## trigonal Al3GaN3As (P3m1, No. 156), (0001)-plane biaxial strain: -2.4%
HSE12s results
volume per atom: 13 A^3/atom